DFT results

* interface between silver(001) and nickel monosilicide (011): r2SCAN+rVV10 work of interfacial separation per unit area 2.16 J/m^2, min(W_sep, 2γ_metal) 2.16 J/m^2, θc 48 degrees, interface distance d_int 1.80 angstrom
* Pd(111) on WO3(001) (monoclinic tungsten trioxide structure): r2SCAN+rVV10 (remark: this method failed a lab check: a work of adhesion's change between two substrates) work of interfacial separation per unit area 0.74 J/m^2, min(W_sep, 2γ_metal) 0.74 J/m^2, θc 127 degrees